DFT results

GW (G₀W₀@r²SCAN) predicts that AlB4N5 (I-4m2) (-2% uniaxial strain parallel to [110]) has a computed VBM–CBM gap of 4.47 eV.

DFT-HSE06 gives TiCuIn intermetallic (P6_3/mmc) (remark: without LO-TO splitting) a highest-frequency Γ mode without LO–TO splitting of 230 cm-1.

DFT-r2SCAN predicts that SrAgO2 (strontium silver oxide) (C2/m) (+1.2% uniaxial strain parallel to [001]) has an E(ε) − E(0) of 0.612 meV per atom and a uniaxial tensile stress (negative in compression) of 1.059 GPa.

BLYP gives Mg6CuZn intermetallic (I4/mmm) a DOS within ~0.2 eV of EF of 0.389 states/eV per atom.

DFT-PBEsol gives Mg4IrCuIn2 intermetallic (P-6m2) a DOS within ~0.2 eV of EF of 0.368 states/eV per atom, a VRH shear modulus G of 31.98 GPa, a VRH Young's modulus of 84.17 GPa, a second-order elastic constant C11 of 138.1 GPa, a second-order elastic constant C12 of 88.29 GPa and a second-order elastic constant C13 of 34.15 GPa.

PET-OMat-S (machine-learned potential) gives Nb2Cr3Mo (R-3m) (+1% biaxial strain in the (0001) plane) an E(ε) − E(0) of 2.567 meV per atom and a mean in-plane normal stress in the tension-positive convention of 2.739 GPa.

DFT-PBEsol predicts that SiSn (Imm2) has a volume per atom of 28.3 Å³ per atom.

DFT-PBEsol gives Sr2PI (P-3m1) a directionally averaged hole effective mass (harmonic mean) of 1.082 m₀, a VRH shear modulus G of 15.00 GPa, a VRH Young's modulus of 38.45 GPa, a second-order elastic constant C11 of 56.71 GPa and a second-order elastic constant C12 of 20.70 GPa.

TM predicts that Rh2Co3Ni intermetallic (C2/m) has a DOS within ~0.2 eV of EF of 1.131 states/eV per atom, a spin polarisation near the Fermi level of -39.73 % and a largest atomic spin magnetic moment of 1.920 Bohr magnetons.

DFT-PBEsol gives SnCuAsTe (R3m) a volume per atom of 26.7 Å³ per atom.

DFT-PBEsol predicts that CrMoCo8 intermetallic (P4/m) (remark: doubtful) has a polycrystalline transverse sound velocity of 3.612 km/s and a θD from elastic constants of 543.2 K.

DFT-PBEsol predicts that IrCu3Ag2 intermetallic (P-3m1) (remark: without LO-TO splitting) has a highest-frequency Γ mode without LO–TO splitting of 237 cm-1.

DFT-PBEsol gives PbCdSe2 (lead cadmium selenide) (Pmc2_1) a formation energy from the elements of -0.43 eV/atom.

rVV10 gives PtAsO2F6 (Cmmm) a DOS within ~0.2 eV of EF of 0.544 states/eV per atom, a spin polarisation near the Fermi level of -79.19 % and a largest atomic spin magnetic moment of 0.343 Bohr magnetons.

DFT-r2SCAN predicts that AlHg2CuSe2S2 (Fmm2) has a volume per atom of 23.5 Å³ per atom.

r²SCAN+D3(BJ)-ATM gives Nb4N4S3O (P1) a formation energy from the elements of -1.17 eV/atom.